Computed values

At the HISS level, Pt_{Cu}^0 (next to 8 Cu, 1 Ni and 3 Pt) in PtNiCu6 [C2/m, no. 12] (periodic cell with 32 atoms) shows a density of states within about 0.4 eV of the Fermi level of 0.254 states/eV per atom. According to r²SCAN, TaAg2Pt2 [Cm, no. 8] has a density of states within about 0.4 eV of the Fermi level of 0.357 states/eV per atom, a shear modulus (Hill average) of 72.83 GPa, a Young's modulus (Hill average) of 193.6 GPa, an energy of mixing from TaAg4 and TaPt4 in the I4/m structure of -168.8 meV/atom, a Poisson's ratio (Hill average) of 0.329 and a longitudinal speed of sound in a polycrystal of 4.214 km/s. At the SG4 level, Mg5Ag5Zn2 [C2/m, no. 12] shows a density of states within about 0.4 eV of the Fermi level of 0.292 states/eV per atom. At the optB88-vdW level, Au2AgIn2Sn [P-4m2, no. 115] shows a density of states within about 0.4 eV of the Fermi level of 0.353 states/eV per atom. At the PBEsol level, Cd_{Al} in Pd2Al [Pnma, no. 62] (1/8 substitution) shows a density of states within about 0.4 eV of the Fermi level of 0.361 states/eV per atom. According to r²SCAN, Fe substituting for Ru in Ru2Co3Cu5 [P-6m2] (16.7% Fe) has a density of states within about 0.4 eV of the Fermi level of 0.697 states/eV per atom, a spin polarisation near the Fermi level of -16.88 %, a net spin moment of the cell of 18.18 μB and a largest spin moment on one atom of 2.886 μB. According to PBEsol, Va_{Co}^0 (site 1 of 3) in NbCoAl [Amm2, no. 38] (periodic cell with 36 atoms) has a density of states within about 0.4 eV of the Fermi level of 0.969 states/eV per atom. At the vdW-DF-cx level, Pb_{Si} in Pd4SiP [Fddd, no. 70] (1/4 substitution) shows a density of states within about 0.4 eV of the Fermi level of 0.502 states/eV per atom. At the rev-vdW-DF2 level, a neutral Ti vacancy (site 2 of 3) in Ti5N2 [P-1] (28-atom cell) shows a density of states within about 0.4 eV of the Fermi level of 0.808 states/eV per atom. According to r²SCAN, Ge_{i}^0 in Ge2C [I41/amd, no. 141] (periodic cell with 30 atoms) has a density of states within about 0.4 eV of the Fermi level of 0.128 states/eV per atom. At the r²SCAN level, Va_{N}^0 in Zr2TiMo3N6 [P312, no. 149] (periodic cell with 36 atoms) (remark: doubtful: the cells may differ in a second way, such as a distortion that only some of them made, so their differences needn't come from the stated change) shows a density of states within about 0.4 eV of the Fermi level of 0.332 states/eV per atom. According to r²SCAN, Sb_{Cr} in tetragonal Cr2B (1/16 substitution) has a density of states within about 0.4 eV of the Fermi level of 0.732 states/eV per atom. According to r²SCAN, Va_{Co}^0 (next to 1 Al and 7 Ga) in Co6Ga5Al [Cmmm, no. 65] (periodic cell with 36 atoms) has a density of states within about 0.4 eV of the Fermi level of 0.462 states/eV per atom. At the LDA level, Ru_{Rh} in Sr2Rh2Ga3 [C2/m, no. 12] (1/8 substitution) (remark: doubtful: the cells may differ in a second way, such as a distortion that only some of them made, so their differences needn't come from the stated change) shows a density of states within about 0.4 eV of the Fermi level of 0.453 states/eV per atom. At the r²SCAN level, Sr_{i}^0 in Sr2Pd4Sn3As [P-4m2, no. 115] (periodic cell with 30 atoms) shows a density of states within about 0.4 eV of the Fermi level of 0.460 states/eV per atom. At the PBEsol level, Sc_{Ti} in Ti4Ir7Si6 [Im-3m, no. 229] (1/8 substitution) shows a density of states within about 0.4 eV of the Fermi level of 0.476 states/eV per atom. At the r²SCAN+D3(BJ)-ATM level, V8AlGe2 [C2/m] shows a density of states within about 0.4 eV of the Fermi level of 0.753 states/eV per atom. At the HSE06 level, Va_{Nb}^0 in Ti2NbZn [P4/mmm, no. 123] (periodic cell with 32 atoms) shows a density of states within about 0.4 eV of the Fermi level of 0.815 states/eV per atom. According to LDA, TaFe4In [F-43m] has a density of states within about 0.4 eV of the Fermi level of 1.009 states/eV per atom, a spin polarisation near the Fermi level of -12.69 % and a largest spin moment on one atom of 1.581 μB. At the PBEsol level, Cr_{Fe} (site 4 of 4) in Fe13Ge3 [Pm-3m, no. 221] (7.69% Cr-doped) (remark: doubtful) shows a density of states within about 0.4 eV of the Fermi level of 0.914 states/eV per atom, a spin polarisation near the Fermi level of 2.05 %, a net spin moment of the cell of 20.76 μB and a largest spin moment on one atom of 2.403 μB. At the r²SCAN level, Ge_{Al} in gamma′-Ni3Al (25% Ge-doped) shows a density of states within about 0.4 eV of the Fermi level of 0.621 states/eV per atom, a spin polarisation near the Fermi level of -45.52 %, a net spin moment of the cell of 3.032 μB and a largest spin moment on one atom of 0.283 μB. According to HISS, CoNbGe2 [P4/nmm, no. 129] has a density of states within about 0.4 eV of the Fermi level of 0.323 states/eV per atom. According to r²SCAN, Va_{V}^0 in VSnS4 [Imma, no. 74] (periodic cell with 36 atoms) (remark: doubtful: the average over energy may be far from the value at the Fermi level itself, and can even change the other way) has a density of states within about 0.4 eV of the Fermi level of 0.355 states/eV per atom and a spin polarisation near the Fermi level of 21.92 %. According to PBEsol, Fe_{Co} (site 3 of 3) in Co3Ni5Cu2 [P3m1, no. 156] (8.33% Fe-doped) has a density of states within about 0.4 eV of the Fermi level of 1.058 states/eV per atom, a spin polarisation near the Fermi level of -64.09 %, a net spin moment of the cell of 34 μB and a largest spin moment on one atom of 2.622 μB. At the r²SCAN level, Al substituting for Zn in Pd9CuZn2 [P4/mmm] (1 in 8) shows a density of states within about 0.4 eV of the Fermi level of 0.799 states/eV per atom. According to r²SCAN+D3(BJ)-ATM, H_{i}^0 in ordered Hf0.5Zr0.5AsS [C2, no. 5] (periodic cell with 30 atoms) has a density of states within about 0.4 eV of the Fermi level of 0.126 states/eV per atom. According to rMS-RPBEl, Ba4Sb3As [P1] has a density of states within about 0.4 eV of the Fermi level of 0.225 states/eV per atom. According to r²SCAN, Va_{C}^0 (site 1 of 2) in Nb3AlC2N2 [P3m1, no. 156] (periodic cell with 32 atoms) has a density of states within about 0.4 eV of the Fermi level of 0.419 states/eV per atom. According to PBEsol, Mn3Co [Fm-3m, no. 225] (remark: doubtful) has a density of states within about 0.4 eV of the Fermi level of 1.203 states/eV per atom, a spin polarisation near the Fermi level of 39.16 % and a largest spin moment on one atom of 2.528 μB. According to PBEsol, Sb_{S} (site 2 of 3) in enargite Cu3AsS4 (1/16 substitution) has a density of states within about 0.4 eV of the Fermi level of 0.330 states/eV per atom. According to r²SCAN, Co3RuAg6Cu6 [Pm, no. 6] has a density of states within about 0.4 eV of the Fermi level of 0.482 states/eV per atom, a spin polarisation near the Fermi level of -30.04 % and a largest spin moment on one atom of 2.052 μB. According to PBEsol, Va_{Co}^0 in MgZrCo4 [F-43m, no. 216] (periodic cell with 24 atoms) has a density of states within about 0.4 eV of the Fermi level of 1.151 states/eV per atom, a spin polarisation near the Fermi level of -41.49 % and a largest spin moment on one atom of 0.996 μB.